Simulation summary

formula	method	result
O/Pt(1 ML)/Ir(111) (ε = +2%)	the mean of r2SCAN and BEEF-vdW	energy of adsorption of oxygen at 1/4 ML surface coverage -0.79 eV; adsorption energy of oxygen on increasing the coverage from 1/4 to 1/2 ML -0.34 eV; energy of adsorption of additional oxygen from 1/2 up to 1 monolayer coverage 0.69 eV; adsorbate-induced work function change at 1/4 ML 0.39 eV; vertical vibrational frequency of oxygen at a coverage of 1/4 monolayer 446 cm^-1; ΔE for exchanging the top two layers in the presence of oxygen -0.038 eV per atom
O/W(110) (ε = -2%)	the mean of r2SCAN and BEEF-vdW	energy of adsorption of oxygen at 1/4 ML surface coverage -4.07 eV; adsorption energy of oxygen on increasing the coverage from 1/4 to 1/2 ML -3.97 eV; ΔE for exchanging the top two layers in the presence of oxygen 0.00 eV per atom
O/Ni(1 ML)/Co(0001) (ε = -3%)	the mean of r2SCAN and BEEF-vdW	energy of adsorption of oxygen at 1/4 ML surface coverage -2.04 eV; adsorbate-induced work function change at 1/4 ML 1.05 eV; ΔE for exchanging the top two layers in the presence of oxygen -0.14 eV per atom
O/Pd(111) (ε = +5%)	HSE06 (our DFT code)	energy of adsorption of oxygen at 1/4 ML surface coverage -1.54 eV; adsorbate-induced work function change at 1/4 ML 0.68 eV
O/Tc(0001) (ε = +1%)	the mean of r2SCAN and BEEF-vdW	energy of adsorption of oxygen at 1/4 ML surface coverage -3.67 eV; adsorption energy of oxygen on increasing the coverage from 1/4 to 1/2 ML -3.42 eV; energy of adsorption of additional oxygen from 1/2 up to 1 monolayer coverage -2.82 eV; adsorbate-induced work function change at 1/4 ML 0.30 eV; vertical vibrational frequency of oxygen at a coverage of 1/4 monolayer 502 cm^-1; ΔE for exchanging the top two layers in the presence of oxygen 0.00 eV per atom
O/Os(1 ML)/Ag(111) (ε = -3%)	HSE06 (our DFT code, free layers: 2, k points: 12, layers: 4)	energy of adsorption of oxygen at 1/4 ML surface coverage -3.58 eV; adsorbate-induced work function change at 1/4 ML -0.38 eV
O adsorbed on monolayer Mo on Au(111)	PET-MAD (a learned potential)	energy of adsorption of oxygen at 1/4 ML surface coverage -6.30 eV; adsorption energy of oxygen on increasing the coverage from 1/4 to 1/2 ML -5.45 eV; energy of adsorption of additional oxygen from 1/2 up to 1 monolayer coverage -4.72 eV; vertical vibrational frequency of oxygen at a coverage of 1/4 monolayer 503 cm^-1
oxygen on Ir(111) at -1.4% strain	RPA (VASP, free layers: 2, k points: 12, layers: 4)	energy of adsorption of oxygen at 1/4 ML surface coverage -1.52 eV
O* on the Rh monolayer of Rh/Os/Ru(0001) with +3% applied strain	HSE06 (VASP, k points: 12)	energy of adsorption of oxygen at 1/4 ML surface coverage -1.80 eV; adsorbate-induced work function change at 1/4 ML 0.79 eV
O/Pt(1 ML)/Ru(0001) (ε = +5.5%)	the mean of r2SCAN and BEEF-vdW	energy of adsorption of oxygen at 1/4 ML surface coverage -0.79 eV; vertical vibrational frequency of oxygen at a coverage of 1/4 monolayer 390 cm^-1; ΔE for exchanging the top two layers in the presence of oxygen -0.19 eV per atom
oxygen on Ru(0001) at +3% strain	the mean of r2SCAN and BEEF-vdW	energy of adsorption of oxygen at 1/4 ML surface coverage -3.06 eV; adsorption energy of oxygen on increasing the coverage from 1/4 to 1/2 ML -2.33 eV; energy of adsorption of additional oxygen from 1/2 up to 1 monolayer coverage -1.87 eV; adsorbate-induced work function change at 1/4 ML 0.25 eV; vertical vibrational frequency of oxygen at a coverage of 1/4 monolayer 454 cm^-1; ΔE for exchanging the top two layers in the presence of oxygen 0.00 eV per atom
O on Ag–Au–Ag(111)	BEEF-vdW (VASP, free layers: 2, k points: 12, layers: 4)	energy of adsorption of oxygen at 1/4 ML surface coverage -0.34 eV
oxygen on a monolayer of Ni on Ni on Cu(111)	the mean of r2SCAN and BEEF-vdW	energy of adsorption of oxygen at 1/4 ML surface coverage -2.47 eV; ΔE for exchanging the top two layers in the presence of oxygen 0.00 eV per atom
O/Ru(1 ML)/Pd(111) (ε = -2%)	the mean of r2SCAN and BEEF-vdW	energy of adsorption of oxygen at 1/4 ML surface coverage -3.06 eV; adsorption energy of oxygen on increasing the coverage from 1/4 to 1/2 ML -2.69 eV; energy of adsorption of additional oxygen from 1/2 up to 1 monolayer coverage -2.01 eV; ΔE for exchanging the top two layers in the presence of oxygen 0.52 eV per atom
O* on the Ir monolayer of Ir/Pt/Pd(111) with +4% applied strain	PET-MAD (a learned potential)	energy of adsorption of oxygen at 1/4 ML surface coverage -3.66 eV; adsorption energy of oxygen on increasing the coverage from 1/4 to 1/2 ML -2.70 eV; energy of adsorption of additional oxygen from 1/2 up to 1 monolayer coverage -2.04 eV; vertical vibrational frequency of oxygen at a coverage of 1/4 monolayer 385 cm^-1
O/Sc(0001) (ε = +3%)	RPA (GPAW, cutoff ev: 380, k points: 12)	energy of adsorption of oxygen at 1/4 ML surface coverage -6.67 eV; adsorption energy of oxygen on increasing the coverage from 1/4 to 1/2 ML -6.67 eV